crystal & case & method & remark & result \\
\hline
one CH4 molecule on free-standing graphene with a six-atom hole (one ring) & in its physisorption well & HSE06-D3(BJ) on r2SCAN+rVV10 geometries & the molecule can also react with the sheet & magnitude of the strongest oppositely oriented atomic moment, PAW-sphere integration 0.58 μB; largest per-atom magnetic moment, absolute size within its PAW sphere 0.58 μB \\
one argon atom on suspended monolayer 1H-MoSe$_{2}$ with a single top-side selenium vacancy & at the transition state for passing through & HSE06-D3(BJ) on r2SCAN+rVV10 geometries & bonds of the sheet break open; new bonds form within the sheet & magnitude of the strongest oppositely oriented atomic moment, PAW-sphere integration 1.05 μB; largest per-atom magnetic moment, absolute size within its PAW sphere 1.05 μB; theoretical E$_{LUMO}$ − E$_{HOMO}$ at Γ (80 sheet atoms per periodic cell) 1.00 eV \\